Simulation summary

Formula & Symmetry & System & Theory & Remark & Classical capture barrier from the configuration-coordinate curves (electron capture at charge +3) [eV] \\
\hline
monoclinic hafnium dioxide & P2₁/c & interstitial carbon (Cᵢ), spin-polarized, total moment 1 μB at charge state +3 and 0 μB at charge state +2, not the lowest-energy structure but a metastable one at charge state +3 & r2SCAN & one charge is never the lowest (negative U); such barriers missed their lab check, and real ones can be far lower & 1.36 \\